CHGNet 0.3.0 (machine-learned potential) gives Fe2BiScO6 in R3, rhombohedral a G_H of 39.95 GPa, a VRH-averaged elastic modulus E of 106.4 GPa, an elastic constant C11 of 182.0 GPa, an elastic constant C12 of 106.4 GPa, an elastic constant C13 of 67.64 GPa and an elastic constant C33 of 130.3 GPa.